Computed values

Calculations on HfIrPtNi (Pmmm) with r2SCAN+rVV10 yield an atomic volume of 15 Å3/atom.